{"formula": "hcp Tc", "sg": "No. 194", "case": "(10-10)-oriented surface, slab thickness = 7.1 Å", "xc": "DFT (PBEsol)", "near-Fermi-level density of states (DOS, window half-width ≈ 0.2 eV) [states/eV per atom]": 1.081}
{"formula": "GaAlNP", "sg": "R3m", "xc": "DFT (PBE)", "cell volume per atom [Å³/atom]": 16}